First-principles data

platinum aluminum telluride Pt8Al2Te (P4/mmm) by DFT (LDA) => density of states N(E) averaged over approximately E_F ± 0.4 eV 0.432 states/eV per atom